First-principles data

optPBE-vdW gives delta-Al$_3$Pd$_2$ (11-20) (P-3m1, No. 164) (4.2 Å thin film) a surface energy per unit area of 1.4 J/m². r2SCAN+D3(BJ) gives Ga substituting for Sn (10-fold site) in Ti7Sn4 (C2/m) (1 in 12) a density of states N(E) averaged over approximately E$_F$ ± 0.4 eV of 0.921 states/eV per atom. HSE06 predicts that Sc$_4$AsPSe$_2$ (P2/m, No. 10) has a calculated E$_g$ of 0.0 eV. PBEsol gives neutral interstitial In in In$_3$NiPt$_2$La$_3$ (P31m, No. 157) (27-atom simulation cell) (remark: doubtful: the average over energy may be far from the value at the Fermi level itself, and can even change the other way) a density of states N(E) averaged over approximately E$_F$ ± 0.4 eV of 0.570 states/eV per atom. PBEsol predicts that Ti-site Mn in GaNb$_6$Ti (Amm2, No. 38) (1 of 4 replaced) has a density of states N(E) averaged over approximately E$_F$ ± 0.4 eV of 1.004 states/eV per atom. r2SCAN predicts that a neutral Zr vacancy defect (6-fold site) in TaZr$_5$Ge$_4$ (P4/m, No. 83) (30-atom simulation cell) has a density of states N(E) averaged over approximately E$_F$ ± 0.4 eV of 0.602 states/eV per atom. BEEF-vdW predicts that Nb4Pd9Pt3 (Cm) has a cell volume per atom of 16 Å^3/atom. vdW-DF-cx gives Ir$_3$Mn (Pm-3m, No. 221) a density of states N(E) averaged over approximately E$_F$ ± 0.2 eV of 0.953 states/eV per atom, a Fermi-surface average of v$_F$ of 4.232 10⁵ m/s, a near-E$_F$ spin polarization of 49.77 % and a maximum local spin moment of 2.501 μ_B. SG4 gives neutral interstitial Rh in Al$_3$Rh$_2$ (P-3m1, No. 164) (Al-rich limit, 30-atom supercell) (remark: doubtful: it includes the strain energy of another functional's geometry) a defect formation enthalpy ΔH$_f$ of -1.1 eV. PBEsol gives a neutral Si vacancy defect (site 1 of 7) in Si$_7$Ge$_2$Sn$_5$ (Cm, No. 8) (42 atoms per supercell, pure elements as reference) (remark: doubtful) a defect formation enthalpy ΔH$_f$ of 1.2 eV. r2SCAN predicts that Pt$_3$Rh$_2$ (110) (I4/mmm, No. 139) (5.8 Å thin film) has an electron work function of 5.4 eV. rev-vdW-DF2 predicts that Nb2Sn2Te5SSe2 (Cm) has a cell volume per atom of 28 Å^3/atom. PBEsol predicts that a neutral Ti-on-Mn antisite defect in TiMnAgS$_4$ (Imma, No. 74) (28 atoms per supercell, pure elements as reference) has a defect formation enthalpy ΔH$_f$ of -2.3 eV. r2SCAN predicts that Al-site Hg in trititanium aluminide (Ti$_3$Al) (Pm-3n, No. 223) (1 of 8 replaced) has a density of states N(E) averaged over approximately E$_F$ ± 0.4 eV of 1.315 states/eV per atom. optB88-vdW predicts that calcite CaCO3 (R-3c) has a calculated largest E$_g$ near the Fermi energy of 5.120 eV and a calculated HOMO-LUMO gap of 5.120 eV. TM gives Al-site Li in CsCl-type rhodium aluminide (1 of 16 replaced) (remark: doubtful: it includes the strain energy of another functional's geometry) a ΔE$_{sub}$ of 0.7 eV. HSE06 predicts that Li substituting for Ni in ZrNi2Si2 (I4/mmm) (1 in 10) has a ΔE$_{sub}$ of 0.9 eV. HSE06 predicts that Cu-site Ag in SnCuBa (P-6m2, No. 187) (1 of 8 replaced) has a density of states N(E) averaged over approximately E$_F$ ± 0.4 eV of 0.535 states/eV per atom. r2SCAN+rVV10 gives a neutral Cd-on-Al antisite defect (site 1 of 2) in Al$_2$CdS$_3$Se (P1, No. 1) (35-atom simulation cell) a net spin magnetic moment per cell of 1 μ_B and a maximum local spin moment of 0.160 μ_B. HSE06 predicts that a neutral Hf-on-Zr antisite defect (site 3 of 3) in NbZr$_3$HfN$_5$ (I4mm, No. 107) (50 atoms per supercell, pure elements as reference) (remark: doubtful: it includes the strain energy of another functional's geometry) has a defect formation enthalpy ΔH$_f$ of -0.5 eV. r2SCAN predicts that a (001)-oriented surface of copper(II) hexafluorozirconate (CuZrF$_6$) (C2/m, No. 12) (8.3 Å thin film) has a mean distance to the closest neighbouring atom of 1.921 Å, a separation of the film's two opposite outermost atomic planes of 8.072 Å and a shortest interatomic distance of 1.898 Å. rVV10 gives PtSnMoS6 (P312) a C33 of 34.91 GPa, a C44 of 8.84 GPa and a Voigt-Reuss-Hill Poisson ratio ν$_{VRH}$ of 0.279. r2SCAN+rVV10 gives Pb substituting for Sc in thortveitite-type Sc2Ge2O7 (C2/m) (1 in 6) a ΔE$_{sub}$ of 7.4 eV. SCAN+rVV10 predicts that Lu-site Ca in LuO$_2$ (C2/m, No. 12) (1 of 8 replaced) has a net spin magnetic moment per cell of 0.999 μ_B and a maximum local spin moment of 0.114 μ_B. r2SCAN predicts that a (001)-oriented surface of stishovite (silica) (9.4 Å thin film) has a valence band maximum below the vacuum level of 7.0 eV. As measured, SiO2 (amorphous) has an ionisation energy of 9.4 eV. rev-vdW-DF2 gives a sheet of SnVS$_2$Se$_2$ (Pm, No. 6) (2 monolayers) (remark: doubtful) an electron work function of 5.7 eV. MACE-MPA-0 (machine-learned potential) gives Ta-site Lu in θ-tantalum nitride (1 of 18 replaced) a ΔE$_{sub}$ of -0.3 eV. DD-PBE0 gives zinc silicate (Zn$_2$SiO$_4$) (I-42d, No. 122) a calculated E$_g$ of 5.8 eV. Experiment gives Zn2SiO4 (willemite, R-3) a band gap of 5.4 eV. BEEF-vdW predicts that a neutral P-on-Se antisite defect (site 1 of 2) in La$_6$AsP$_2$Se$_3$ (C2/m, No. 12) (36 atoms per supercell, pure elements as reference) (remark: doubtful: it includes the strain energy of another functional's geometry) has a defect formation enthalpy ΔH$_f$ of 0.8 eV. LDA predicts that a sheet of H$_4$NBr phase III (thickness 1 layer) has an electron effective mass of 0.63 mₑ. r2SCAN gives LuY$_2$La$_3$O$_9$ (P3m1, No. 156) a unit-cell edge length a of 3.792 Å and a unit-cell parameter c of 17.86 Å. PBEsol predicts that a (100) film of ZnPt$_2$Rh (~8 Å slab cut parallel to the {110} planes of the tetragonal parent structure) has a density of states N(E) averaged over approximately E$_F$ ± 0.2 eV of 1.017 states/eV per atom and a maximum local spin moment of 0.000 μ_B.